First-principles data

Q: What does PBEsol give for NiPPt₅ (space group P4/mmm)?
A: The density of states within about 0.4 eV of the Fermi energy is 1.030 states/eV per atom, the largest local magnetic moment (spin contribution) is 0.775 Bohr magnetons, the MAE per atom (> 0 for easy axis) is -0.385 meV/atom, the MAE per unit volume (positive for easy-axis anisotropy) is -4.252 MJ/m³ and the orbital contribution to the magnetic moment of the most magnetic element is 0.015 Bohr magnetons.

Task: estimate the r²SCAN+D3(BJ) result for carbon dioxide (space group C2/c) (external pressure of 6 GPa).
Answer: (V − V0)/V0 -26.17 %

Q: What does LAK give for C₂SeSnV₄ (space group P6̄m2) (remark: doubtful: it includes the strain energy of another functional's geometry)?
A: The formation energy is -0.41 eV/atom.

Q: What does TASK give for Ge₃Se₃SnTe (space group Amm2)?
A: The me* is 0.70 m_0.

Task: estimate the LDA result for ordered Si₀.₅Sn₀.₅ (space group P6₃mc) (ε_biax = +3% in the (0001) plane).
Answer: lowest zone-center optical phonon frequency (negative if imaginary) 46.60 1/cm

Task: estimate the TASK result for ordered ZnS₀.₂₅Te₀.₇₅ (space group P4̄3m).
Answer: hole eff. mass (directional harmonic avg.) 0.294 m_0

Q: What does PBEsol give for CdMgO₄Zn₂ (space group I4̄2m)?
A: The average volume per atom is 12.8 Å³/atom.

Task: estimate the r²SCAN+D3(BJ) result for C₅H₆O₂ (space group P2₁/c).
Answer: lowest zone-center optical phonon frequency (negative if imaginary) 28.77 1/cm